DFT results

According to HSE06+D3, BF<sub>2</sub> (P2<sub>1</sub>/c, #14) (at p = 2 GPa) (remark: doubtful: it relaxed to a cell whose proportions differ from the given one's by over 8%) has a calculated E<sub>gap</sub> of 6.79 eV. According to HSE06 hybrid DFT, MgO (Fm-3m) (+1.5% shear strain between [001] and [110]) has a calculated E<sub>gap</sub> of 6.45 eV. In experiments on unstrained MgO (Fm-3m), the band gap is 7.7 eV (direct, optical). According to N12-SX, copper aluminum telluride (P-4m2, #115) has a calculated E<sub>gap</sub> of 1.71 eV. In experiments on CuAlTe2 (I-42d), the band gap is 2.06 eV. At the PBEsol+DMFT level, Hf2Nb2VN5 (P3m1) shows a calculated E<sub>gap</sub> of 0.00 eV. At the HSE06 hybrid DFT level, thortveitite-type Sc2Ge2O7 (C2/m) shows a calculated E<sub>gap</sub> of 6.36 eV. At the HISS level, InPd<sub>6</sub>V (P4/mmm, #123) shows a calculated E<sub>gap</sub> of 0.00 eV. At the HSE06 hybrid DFT level, Ag<sub>4</sub>Si (I-42m, #121) shows a calculated E<sub>gap</sub> of 0.00 eV. According to DFT (PBEsol), α-quartz SiO2 (P3221) (at 12 GPa) has a calculated E<sub>gap</sub> of 6.29 eV. In the lab, SiO2 (quartz, P3121) at ambient pressure shows a band gap of 9.0 eV (approximate). At the HSE06 hybrid DFT level, Rb2AgAlI6 (Fm-3m) shows a calculated E<sub>gap</sub> of 0.80 eV. According to N12, Zr<sub>4</sub>B<sub>2</sub>TeSe (P-6m2, #187) (lattice fixed to that of Zr<sub>4</sub>C<sub>2</sub>TeSe) has a calculated E<sub>gap</sub> of 0.00 eV. According to HSEsol, L21 SnCuRh<sub>2</sub> has a calculated E<sub>gap</sub> of 0.00 eV. At the HSE06 hybrid DFT level, ZrSr<sub>2</sub>O<sub>3</sub>F<sub>2</sub> (P4/nmm, #129) shows a calculated E<sub>gap</sub> of 5.18 eV.